Crystal & Case & Theory & Remark & Result \\
\hline
amorphous Al$_{2}$O$_{3}$ with 7.2 OH per 100 Å² of surface & reaction O-H* + Mo(NtBu)2(NMe2)2 → O-Mo(NtBu)2(NMe2)* + HNMe2 (Mo(NtBu)2(NMe2)2 = bis(tert-butylimido)bis(dimethylamido)molybdenum) at a full inhibitor layer of bis(dimethylamino)dimethylsilane (bound by SiMe2(NMe2)2 + H* → SiC4H12N* + C2H7N; 1.8 per nm²), less one molecule per cell,, at a gas pressure of 10 Pa, in a 1.11 nm² simulation cell & transition-state theory on r2SCAN+rVV10 & not checked against measurements; crowded by its periodic images; from a constrained structure, not a true saddle; one patch of a glass that a learned potential made; the slab has a lower form; the top may be a constrained point on the way into the layer; with estimated vibrations & Arrhenius activation energy of the reaction from the adsorbed state (250 °C) 0.69 eV; log10 of the prefactor of the reaction from the adsorbed state in s⁻¹ (250 °C) 12.1; log10 of the rate constant of the reaction from the adsorbed state in s⁻¹ (250 °C) 5.5 \\
Ru(0001) (clean surface) & reaction Hf(MeCp)2Me(OMe) → C14H19HfO* + H* (by C-H scission; Hf(MeCp)2Me(OMe) = methoxo(methyl)bis(methylcyclopentadienyl)hafnium) at a full inhibitor layer of aniline (bound by aniline → C6H6N* + ½ H2; 1.9 per nm²), at a gas pressure of 10 Pa, in a 1.57 nm² simulation cell & transition-state theory on optB88-vdW//r2SCAN+rVV10 & not checked against measurements; with estimated vibrations & Arrhenius activation energy of the reaction from the adsorbed state (250 °C) 0.57 eV; log10 of the rate constant of the reaction from the adsorbed state in s⁻¹ (250 °C) 5.0; log10 of the reverse rate constant in s⁻¹ (250 °C) 6.0; log10 of the reaction probability per collision (250 °C) -3.3 \\
a-Si$_{3}$N$_{4}$ with an areal density of 4.3 per nm² for NH$_{2}$ and 4.3 per nm² for NH & reaction [C2H3O2]* + Mo(CO)6 → [C2H3O2]Mo(CO)5* + CO at a full inhibitor layer of acetic acid (bound by AcOH + NH2* → C2H3O2* + NH3; 4.3 per nm²), at a gas pressure of 10 Pa, in a 1.16 nm² simulation cell & transition-state theory on rev-vdW-DF2//r2SCAN+rVV10 & not checked against measurements; its edge-sharing tetrahedra may be unusually reactive; one patch of a glass that a learned potential made; the slab has a lower form; with estimated vibrations & Arrhenius activation energy of the reaction from the adsorbed state (250 °C) 1.37 eV; log10 of the rate constant of the reaction from the adsorbed state in s⁻¹ (250 °C) -1.1; log10 of the reverse rate constant in s⁻¹ (250 °C) 9.4; log10 of the reaction probability per collision (250 °C) -13.7 \\
bare amorphous HfO$_{2}$ substrate & reaction Hf(NMe2)4 → Hf(NMe2)3* + NMe2* (Hf(NMe2)4 = tetrakis(dimethylamido)hafnium), at a gas pressure of 10 Pa, in a 1.19 nm² simulation cell & transition-state theory on optB88-vdW//r2SCAN+rVV10 & r2SCAN+rVV10 missed its lab check on sticking probabilities; one patch of a glass that a learned potential made; other bonds change too; the adsorbed molecule has a nearly broken bond & Arrhenius activation energy of the reaction from the adsorbed state (250 °C) 0.33 eV; log10 of the rate constant of the reaction from the adsorbed state in s⁻¹ (250 °C) 10.2 \\
SiOCH, modeled as methylated amorphous SiO$_{2}$ with 2.8 Si-CH$_{3}$ and 1.4 OH per nm² & reaction C-H* + RuO4 → C-(RuO4·H)*, at a gas pressure of 10 Pa, in a 1.45 nm² simulation cell & transition-state theory on rev-vdW-DF2//r2SCAN+rVV10 & this method missed its lab check on sticking probabilities; a lower, reacted state exists; one patch of a glass that a learned potential made; the slab may have a lower form & Arrhenius activation energy of the reaction from the adsorbed state (250 °C) 1.19 eV; log10 of the rate constant of the reaction from the adsorbed state in s⁻¹ (250 °C) 0.0; log10 of the reverse rate constant in s⁻¹ (250 °C) -3.9; log10 of the reaction probability per collision (250 °C) -11.9 \\
W(110) (clean surface) & reaction Mo(PhEt)2 → C16H19Mo* + H* (by C-H scission; Mo(PhEt)2 = bis(ethylbenzene)molybdenum) at a full inhibitor layer of bis(dimethylamino)dimethylsilane (bound by SiMe2(NMe2)2 → SiC4H12N* + C2H6N*; 1.3 per nm²), at a gas pressure of 10 Pa, in a 1.48 nm² simulation cell & transition-state theory on rev-vdW-DF2//r2SCAN+rVV10 & not checked against measurements; the inhibitors move aside, over an unknown barrier; with estimated vibrations & Arrhenius activation energy of the reaction from the adsorbed state (250 °C) 0.99 eV; log10 of the rate constant of the reaction from the adsorbed state in s⁻¹ (250 °C) 2.1; log10 of the reverse rate constant in s⁻¹ (250 °C) 1.2 \\
amorphous InGaZnO$_{4}$ with 6.9 OH per 100 Å² of surface & reaction O-H* + HfCl4 → O-HfCl3* + HCl, at a gas pressure of 10 Pa, in a 1.16 nm² simulation cell & transition-state theory on optB88-vdW//r2SCAN+rVV10 & r2SCAN+rVV10 missed its lab check on sticking probabilities; includes a rearrangement of the surface; one patch of a glass that a learned potential made; the adsorbed molecule has a nearly broken bond; the slab has a lower form & Arrhenius activation energy of the reaction from the adsorbed state (250 °C) 1.32 eV; log10 of the rate constant of the reaction from the adsorbed state in s⁻¹ (250 °C) 0.1 \\
bare TiN(100) & reaction ZnEt2 → C4H9Zn* + H* (by C-H scission, on the surface's metal atoms; ZnEt2 = diethylzinc), 1.16 nm² cell, gas at 10 Pa & transition-state theory on rev-vdW-DF2//r2SCAN+rVV10 & this method missed its lab check on sticking probabilities & Arrhenius activation energy of the reaction from the adsorbed state (250 °C) 1.62 eV; log10 of the rate constant of the reaction from the adsorbed state in s⁻¹ (250 °C) -3.0; log10 of the reverse rate constant in s⁻¹ (250 °C) 6.4; log10 of the reaction probability per collision (250 °C) -12.3 \\